First-principles data

loss of NiPr2 from InCl2(NiPr2) to give InCl2 in the gas phase by ωB97M-V//ωB97X-D3(BJ) (remark: not checked against measurements) -> bond dissociation energy at 0 K 2.45 eV
gas-phase dissociation HfCl(NMe2) → Hf(NMe2) + Cl by ωB97M-V//ωB97X-D3(BJ) (remark: not checked against measurements; the spin-orbit correction may lower a closed shell slightly too much) -> bond dissociation energy at 0 K 5.24 eV